Simulation summary

rhombohedral Ni₄GaAl₇ [R3m]
functional: GGA-PBEsol
DOS near EF (about ±0.4 eV): 0.425 states/eV per atom

trigonal In₃GaSe₂S₂ [P3m1], -1% biaxial strain in the (0001) plane
functional: r²SCAN+rVV10
calculated electronic band gap: 1.24 eV

RhMn [Pm-3m]
functional: GGA-PBEsol
calculated electronic band gap: 0.00 eV

trigonal Hf₂ZrCN₂ [P3m1]
functional: TPSS
DOS near EF (about ±0.2 eV): 0.275 states/eV per atom

rutile germania [P4₂/mnm], +1.5% biaxial strain in the (110) plane
functional: GGA-PBE
lowest Γ-point phonon frequency excluding acoustic modes (imaginary reported as negative): 160.1 cm⁻¹

Sn8S2Se3Te3 [Pmm2]
functional: mBJ
calculated direct band gap: 0.321 eV

C15 ZrZn2 [Fd-3m]
functional: GGA-PBEsol
Voigt-Reuss-Hill Poisson ratio ν_VRH: 0.284
longitudinal wave velocity of the polycrystalline aggregate: 5.090 km s⁻¹
polycrystalline shear wave velocity: 2.794 km s⁻¹
θD^el: 367.7 K
lab value: Debye temperature 327 K (cubic Laves phase, MgCu2 type, polycrystal, calorimetric, at 0 K, zero field)

Cs2SiP2 [Ibam], -1.5% uniaxial strain along [010]
functional: r²SCAN
calculated electronic band gap: 1.61 eV